Crystal  Space group  System  Functional  Remark  Result
V12Al3C8  P6_3/mcm  -  r2SCAN meta-GGA  -  volume per atom 10.8 A^3/atom
Nd2Ni12P7  P-6  -  r2SCAN meta-GGA  4f moments left out  magnetization M 0.00 μ_B/atom
Ca3MoO6  R-3  -  r²SCAN+rVV10  -  volume per atom 13.7 A^3/atom
Nb20Si12C  P-31m  ISPIN = 1  r2SCAN meta-GGA  -  volume per atom 15.8 A^3/atom
Sn4P3  R-3m  (0001) surface  DFT (PBEsol)  -  E_surf 0.43 J/m2
TiRhSi  Pnma  neutral Ti-site vacancy, Ti-rich  r2SCAN meta-GGA  -  formation energy E_f 3.34 eV
LiSbS2  R-3  -  HSE06 hybrid DFT  -  calculated band-gap energy 1.82 eV
La3RuTl  P6_3/m  -  r2SCAN meta-GGA  -  mass density 7.90 g/cm^3; formation energy with respect to competing phases -46 meV per atom; E_coh 4.50 eV/atom; total DOS at the Fermi energy 0.37 per eV per atom
Fe2Co3Ge  P-3m1  vacancy: Co2  two-component LDA  -  positron bulk lifetime τ_b 99 ps; share of the positron within 2 Å of the missing Co2 81 %
Na3GdBr6  P2_1/c  (100) surface  r²SCAN+rVV10  -  E_surf 0.28 J/m2
La2SnO5  Pnma  -  HSE06 (on a learned potential's structures, which DFT didn't relax again where its forces were small, with any size correction from that potential's own relaxations, and in HSE06's lattice)  -  E_m (Cu_i, lowest-barrier path, HSE06) 0.733 eV
MgSO4  Cmcm  -  HSE06 hybrid DFT  -  calculated band-gap energy 7.87 eV
AgNO3  R-3c  -  HSE06 hybrid DFT  -  calculated band-gap energy 3.65 eV
Nb3AuZn  P213  (110) surface  r2SCAN meta-GGA  -  r2SCAN-calculated oxygen adsorption energy ΔE_O -2.028 eV; r²SCAN adsorption energy of OOH 1.81 eV; r2SCAN adsorption energy of O relative to that of OOH -3.83 eV
bismuth metasilicate  Cmc2_1  -  HSE06 hybrid DFT  -  calculated smallest valence-to-conduction band separation at the same k-point 4.02 eV; bandgap calculated with spin–orbit coupling (SOC) 3.68 eV
SmErO3  Pnma  -  r2SCAN meta-GGA  -  mass density 8.56 g/cm^3; formation energy with respect to competing phases 44 meV per atom